Calculated properties

PBEsol run on AlNbO4 (P-4m2), at 10 GPa (remark: doubtful) finished: directionally averaged hole effective mass (harmonic mean) = 1.081 m0